DFT results

[rVV10] HfTiZr2S6Se2 (No. 8): volume = 23.0 A^3/atom
[HSE06] Cd2Mg3ZnTe6 (No. 1): calculated minimum direct band gap = 2.381 eV
[PET-OMAD-S (machine-learned potential)] GaSb, shear strain of +2.4% between the [001] and [110] directions: Tr(κL)/3 at room temperature = 26.82 W m⁻¹ K⁻¹, average lattice thermal conductivity of the isotopically pure crystal at room temperature = 27.43 W m⁻¹ K⁻¹ [experimental value: unstrained GaSb (zincblende, F-43m): thermal conductivity = 0.33 W/(cm K)]
[r²SCAN] RbCrS2 (No. 160), ε_biax = -1% in the (10-10) plane: calculated VBM–CBM gap = 1.79 eV